Formula; Symmetry; Method; Colour CIELAB (L*); Colour CIELAB (a*); Colour CIELAB (b*); Colour CIELAB (C*)
intermetallic Mg5PdAu2; #55; r2SCAN meta-GGA; 92; 0.00; 8; 8
radium scandium iridium oxide Ra2ScIrO6; #225; r2SCAN meta-GGA; 54; -14; 12; 19
Sc5AuGa4; P4/mmm; r2SCAN meta-GGA; 79; 0.00; 3; 3
intermetallic Sc6PdGa5; #65; r2SCAN meta-GGA; 78; 1; 4; 4
praseodymium silver germanide PrAg2Ge2; #139; r2SCAN meta-GGA; 74; -1; 0.00; 1
intermetallic Hf4Ni2Al5; #10; r2SCAN meta-GGA; 78; 1; 0.00; 1
Co2NiGa8; Cmmm; r2SCAN meta-GGA; 74; 3; -4; 4
ordered Mg1.5Zn0.5Ga; #72; r2SCAN meta-GGA; 89; -3; -3; 4
intermetallic Li4Pt2CdZn; #115; r2SCAN meta-GGA; 85; 2; 8; 8
Sb4Sc5Te; #71; r2SCAN+rVV10; 71; -1; 0.00; 1
intermetallic Y4IrAg3; #166; r2SCAN meta-GGA; 70; 7; 7; 9
intermetallic YAgZnAl; #216; r2SCAN meta-GGA; 83; 3; 6; 7